r²SCAN gives Ba2YMnS5 (#36) (remark: With all its spins parallel, the crystal lies 25 meV per spin above this order in r2SCAN+rVV10, which is far less than in the model. So its spins don't follow the model, and none of these values can be relied on) a mean spins with what they induce (Mn) of 3.84 μB. r²SCAN predicts that Fe2AlSi (#221) has a mean spins with what they induce (Fe) of 0.19 μB. r²SCAN gives V6PtSb (#200) a mean spins with what they induce (V) of 0.69 μB. r²SCAN+U gives Cs4MoF7 (#12) a mean spins with what they induce (Mo) of 3 μB. r²SCAN predicts that Mg3Fe2O5 (#2) has a mean spins with what they induce (Fe) of 3.91 μB. r²SCAN predicts that manganochromite (manganese(II) chromite) has a mean spins with what they induce (Mn) of 4.82 μB and a mean spins with what they induce (Cr) of 2.91 μB. r²SCAN predicts that Li4NiRuO6 (#5) has a mean spins with what they induce (Ni) of 1.03 μB and a mean spins with what they induce (Ru) of 2.82 μB. r²SCAN gives 6H-perovskite Ba3InRu2O9 a mean spins with what they induce (Ru) of 2.5 μB.